DFT (r2SCAN) gives PdS (palladium(II) sulfide) (space group No. 194) a D_calc of 7.08 g/cc, an energy above the convex hull of competing phases of 222 meV/atom, a crystal binding energy relative to isolated atoms of 3.77 eV per atom and a DOS at the Fermi level of 0.44 per eV per atom. In the lab, PdS (P42/m) shows a density of 6.7 g/cm³ (300 K) and a cohesive energy of 3.8 eV per atom.

DFT (r2SCAN) predicts that ThFeC (space group P42/mmc) has a max. atomic moment of 2.10 μB, a net magnetization of 0.00 T, an unsigned degree of spin polarisation at EF of 0.00 % and a lowest energy among non-FM spin configurations, referenced to FM of -171.2 meV per magnetic atom.

DFT (r2SCAN) predicts that Zn2SiO4 (zinc silicate) (space group No. 227) has an optical dielectric constant of 3.65, a minimum optical phonon frequency at q = 0 of 99 cm⁻¹, a maximum phonon frequency ω_max at Γ (with NAC) of 940 cm⁻¹ and a mean infrared-active phonon frequency of 284 cm⁻¹.

DFT (r2SCAN) predicts that the potassium barium bismuth oxide KBa2Bi2O7 (space group No. 139) has a V/N of 16.9 A^3/atom.